Relaxed structures from a DFT study of these cases:
- Sc in place of one Pt atom 1.0 Å below the Si-terminated PtSi(011) surface; axes b < a < c
- Sc in place of one Pt atom 4.0 Å below the Si-terminated PtSi(011) surface; axes b < a < c

They can include metastable forms, forms that only their symmetry keeps from distorting, and reference structures, such as a clean host or a free molecule. Many lattices were held, and may come from another functional. Learned potentials proposed many of the starting structures, and made any amorphous part.

A slab (31 Pt, 1 Sc and 32 Si atoms), relaxed in rev-vdW-DF2 with the first 20 atoms held:
64
Lattice="8.9815 0 0 -1.863 8.7861 0 0 0 24.9" pbc="T T F"
Si 0.197 2.176 5.5
Si 5.962 3.749 5.5
Si 3.756 6.569 5.5
Si 0.54 8.143 5.5
Pt 2.426 1.629 6.359
Pt 6.959 1.682 6.359
Pt 5.985 6.022 6.359
Pt 1.537 6.075 6.359
Pt -0.69 4.241 6.709
Pt 3.758 4.189 6.709
Pt -1.664 8.582 6.709
Pt 2.869 8.634 6.709
Si 4.755 2.121 7.567
Si 1.539 3.695 7.567
Si -0.667 6.514 7.567
Si 5.098 8.088 7.567
Si 1.659 0.991 8.597
Si 7.425 2.565 8.597
Si 5.218 5.384 8.597
Si 2.002 6.958 8.597
Pt 3.856 0.467 9.508
Pt 8.39 0.519 9.512
Pt 2.987 4.909 9.533
Pt 7.412 4.874 9.506
Pt 5.208 3.03 9.822
Pt 0.722 3.077 9.771
Pt -0.237 7.432 9.791
Pt 4.287 7.477 9.803
Si 2.97 2.557 10.635
Si 0.76 5.357 10.626
Si 6.18 0.954 10.7
Si 6.526 6.965 10.662
Si -0.156 1.411 11.734
Si 6.588 4.25 11.715
Si 1.194 8.633 11.724
Si 3.439 5.834 11.75
Pt -0.16 3.724 12.496
Pt 4.421 3.744 12.632
Pt -1.017 8.144 12.588
Pt 3.407 8.138 12.61
Pt 2.136 1.917 12.81
Pt 1.221 6.281 12.818
Pt 5.707 6.352 12.854
Pt 6.683 1.838 12.955
Si 4.385 1.444 13.71
Si 2.103 4.165 13.69
Si -1.021 5.831 13.702
Si 5.734 8.566 13.976
Si 7.91 3.199 14.765
Si 4.712 4.739 14.916
Si 2.485 7.529 14.903
Si 1.017 0.257 14.961
Pt 1.119 2.615 15.594
Pt 5.673 2.563 15.603
Pt 0.249 6.892 15.581
Pt 3.307 0.865 15.74
Pt 4.747 7.147 15.703
Pt 2.482 5.169 15.792
Pt 6.937 5.211 15.784
Sc 7.976 1.101 16.618
Si 7.057 7.462 16.682
Si 5.418 0.291 16.753
Si 3.437 3.111 16.765
Si 0.213 4.638 16.795

A slab (31 Pt, 1 Sc and 32 Si atoms), relaxed in rev-vdW-DF2 with the first 20 atoms held:
64
Lattice="8.9815 0 0 -1.863 8.7861 0 0 0 24.9" pbc="T T F"
Si 0.197 2.176 5.5
Si 5.962 3.749 5.5
Si 3.756 6.569 5.5
Si 0.54 8.143 5.5
Pt 2.426 1.629 6.359
Pt 6.959 1.682 6.359
Pt 5.985 6.022 6.359
Pt 1.537 6.075 6.359
Pt -0.69 4.241 6.709
Pt 3.758 4.189 6.709
Pt -1.664 8.582 6.709
Pt 2.869 8.634 6.709
Si 4.755 2.121 7.567
Si 1.539 3.695 7.567
Si -0.667 6.514 7.567
Si 5.098 8.088 7.567
Si 1.659 0.991 8.597
Si 7.425 2.565 8.597
Si 5.218 5.384 8.597
Si 2.002 6.958 8.597
Pt 2.954 4.914 9.442
Pt 3.865 0.432 9.509
Pt 8.359 0.514 9.452
Pt 7.446 4.844 9.452
Pt 0.746 3.053 9.798
Pt 5.187 3.069 9.8
Pt -0.27 7.426 9.806
Pt 4.344 7.415 9.929
Si 6.144 0.954 10.606
Si 2.987 2.55 10.648
Si 0.74 5.339 10.618
Si 6.562 6.891 10.782
Si -0.181 1.487 11.667
Si 3.303 5.85 11.651
Si 1.143 8.628 11.728
Si 6.641 4.455 11.76
Pt -0.044 3.72 12.572
Pt -1.17 8.204 12.63
Pt 6.555 2.12 12.692
Pt 4.333 3.9 12.686
Pt 3.376 8.158 12.667
Pt 2.197 1.888 12.83
Pt 1.17 6.317 12.796
Sc 5.476 6.349 13.255
Si 7.483 0.121 13.609
Si 4.427 1.49 13.743
Si -1.002 5.813 13.678
Si 2.093 4.18 13.755
Si 1.187 0.256 14.929
Si 7.946 3.054 14.873
Si 2.601 7.463 14.942
Si 4.706 4.543 15.163
Pt 1.245 2.591 15.592
Pt 0.3 6.925 15.617
Pt 5.718 2.46 15.696
Pt 7.911 0.72 15.841
Pt 3.445 0.767 15.816
Pt 7.008 5.164 15.765
Pt 2.466 5.144 15.896
Pt 4.779 6.912 15.911
Si 5.649 0.229 16.826
Si 0.222 4.627 16.766
Si 7.086 7.436 16.762
Si 3.418 3.007 16.873
